Simulation summary

With r²SCAN, we obtain for La2Pt8NiPd (space group P6/mmm) (+2% biaxial strain in the (10-10) plane) a calculated E$_{g}$ of 0.00 eV. With PBEsol, we obtain for orthorhombic AlRuMg (space group Amm2, no. 38) a lowest Γ-point phonon frequency excluding acoustic modes (imaginary reported as negative) of 82.34 1/cm. With HSE06@PBE, we obtain for KH2PO3S (space group Cm) (+3% biaxial strain in the (001) plane) a calculated minimum direct band gap of 5.854 eV. With PBEsol, we obtain for tetragonal Au$_{3}$NiHf$_{8}$ (space group P4/mmm, no. 123) an average volume per atom of 19.1 Å³ per atom.